First-principles data

Formula & Symmetry & Case & Functional & Remark & Result \\
\hline
(0001) face of beta-Si$_{3}$N$_{4}$ carrying 6.0 NH$_{2}$ sites and 6.0 NH sites per nm² & - & band of the bend of NH bonded to two Si (the 3rd highest in wavenumber of 3 such; one mode per cell) at the reacting site after the step N-H* + HfI4 → N-HfI3* + HI, cell area 1.5 nm² & r²SCAN+rVV10 & not checked against measurements; the product may have lower forms & infrared intensity (per cell, field normal to the surface) 1.2 km/mol \\
wurtzite aluminum nitride & - & substitutional Sb impurity at the N site (SbN), charge +3, spin 3/2, about C3v symmetry, nucleus: Al with 4 N at 1.84 to 1.96 Å and 1 Al at 2.55 Å, 4.62 Å from the atom with the most spin, mean of 3 alike & PBEsol on HSE06 geometries & the ground state is unsure; the isotropic part lacks core polarization & isotropic ²⁷Al hyperfine coupling a 4.36 MHz; axial ²⁷Al hyperfine coupling b (A∥ = a + 2b) 1.03 MHz \\
gas-phase abstraction MoO2(acac)2 + OH → MoO2(CH3C(O)CHC(CH2)O)(acac) + H2O & - & acac: acetylacetonate & ωB97X-D3(BJ) & - & Hirshfeld charge on the Mo in the first product 0.92 e; O-H distance (new bond in the second product) 0.96 Å; O-H Mayer bond order (new bond in the second product) 1.00; Hirshfeld charge on the O in the second product -0.33 e \\
interstitial O near the interface of Al2O3 on cation-terminated In0.5Ga0.5As(001) & - & 0.7 Å into the In0.5Ga0.5As from interface 2, the lower cation-terminated (001) face of In0.5Ga0.5As against Al2O3, bonded to 1 As + 1 In at charge +2, bonded to 1 Al + 1 Ga + 1 In at charge -2 & r2SCAN & one site in one model; one charge is only metastable; includes a wider rearrangement of the stack; the defect moves or rebonds away from this site; not converged with the cell's size; a charge may be bound only by the small cell; its depth differs with its charge; the same calculation in HSE06 missed its lab check & transition level above valence band of In0.5Ga0.5As (-1/-2) -0.15 eV \\
the product complex of the gas-phase abstraction Ru(dmbd)(CO)3 + O → Ru(CH3C(CH2)C(CH2)CH2)(CO)3 + OH & - & triplet; dmbd: 2,3-dimethylbutadiene & PBE0-D3(BJ)//ωB97X-D3(BJ) & not checked against measurements & enthalpy at 298 K relative to the separated reactants -155.3 kJ/mol \\
W(NtBu)2(NMe2)2 adsorbed on α-cristobalite SiO2(101) with 4.9 F per nm² & - & 0.61 intact molecules per nm² & rev-vdW-DF2//r²SCAN+rVV10 & not checked against measurements & adsorption energy (negative if bound) -0.54 eV \\
shorted thin-film capacitor of wurtzite-structured Al$_{0.75}$Y$_{0.25}$N(0001) with N-terminated ZrN(111) as top and bottom electrodes & - & single-domain film of 8 cation layers, zigzag-chain ordering of the minority cation, NaCl-type ZrN coherently strained to the film & LDA on r²SCAN+rVV10 geometries & the same calculation in HSE06 missed its lab check; an electrode reconstructed; an interface reacted & electron barrier (interface that the polarization points away from) 2.48 eV; electron barrier (interface that the polarization points toward) 1.73 eV; hole barrier (interface that the polarization points away from) 0.34 eV; hole barrier (interface that the polarization points toward) 1.09 eV \\
monoclinic zirconia & P2$_{1}$/c & Al-F pair (AlZr–FO), charge +1, spin 1/2, on the O site with 3 Zr at a mean 2.09 Å, about C1 symmetry, nucleus: O with 1 Al at 1.93 Å and 3 Zr at 2.24 to 2.77 Å, 2.38 Å from the atom with the most spin & PBEsol on HSE06 geometries & a lower, rearranged state exists & isotropic ¹⁷O hyperfine coupling a -22.7 MHz; axial ¹⁷O hyperfine coupling b (A∥ = a + 2b) -34.5 MHz; quadrupole coupling eQVzz/h of ¹⁷O -3.37 MHz; net spin on the atom (in its Voronoi cell) 0.228 electrons \\